First-principles data

## pristine surface of amorphous InGaZnO4, O atom (bonded to Ru, and to Zn of the surface) of intact adsorbed RuO4, surface coverage 0.86 nm⁻²
PBEsol ΔSCF on r²SCAN+rVV10 geometries results
remark: not checked against measurements; one small patch, and a learned potential made the glass; less sure, as electrons probably drifted into a level that the hole pulls down
O 1s binding energy shift relative to O bonded to Ru in gas-phase RuO4: -2.59 eV